When a Mo atom occupying a Zr lattice site (MoZr) (next to 2 In and 10 Zr) in hexagonal Zr$_5$In [P$\bar{6}$2m] (1-in-30 replacement) is calculated with HSE06, the density of states within about 0.4 eV of the Fermi energy is 0.633 states/eV per atom.
We ran optB88-vdW on monoclinic Fe$_3$Pd$_3$PtNi$_2$ [Cm] and found that its density of states within about 0.4 eV of the Fermi energy is 0.902 states/eV per atom, its spin polarization ratio near the Fermi energy is -58.58 % and its maximum local spin moment is 3.129 μB.